GGA-PBEsol gives the point defect Y_Ga in gallium(III) phosphide (GaP) (neutral) (remark: from a small supercell, whose images affect the defect strongly) a shortest Y–P distance around Y (×4) of 2.62 angstrom and an Y–P stretching force constant for the 4 nearest P neighbors of 7.8 eV/Å².

r2SCAN meta-GGA predicts that the point defect Y_Al in zinc-blende aluminium phosphide [F-43m, #216] (neutral) has a shortest Y–P distance around Y (×4) of 2.65 angstrom and an Y–P stretching force constant for the 4 nearest P neighbors of 7.5 eV/Å².